Computed values

Compound & System & Functional & Result \\
\hline
Ru (0001), bare & reaction RuCpEt(CO)2 → C9H9O2Ru* + H* (by C-H scission; RuCpEt(CO)2 = dicarbonyl(cyclopentadienyl)(ethyl)ruthenium) at a full inhibitor layer of acetic acid (bound by AcOH → C2H3O2* + ½ H2; 7.6 per nm²), less one molecule per cell,, 1.57 nm² periodic slab model & r2SCAN+rVV10 & Bader charge of the reacting Ru atom at the transition state 0.08 e; Bader charge of the reacting C atom at the transition state -0.12 e; Bader charge of the reacting H atom at the transition state -0.20 e \\
Cu (111), bare & reaction RuO4 → RuO3* + O* at a full inhibitor layer of pyridine (bound by pyridine → C5H4N* + ½ H2; 4.7 per nm²), less one molecule per cell,, 1.48 nm² periodic slab model & r2SCAN+rVV10 & Bader charge of the reacting Ru atom at the transition state 1.51 e; Bader charge of the reacting O atom at the transition state -1.05 e \\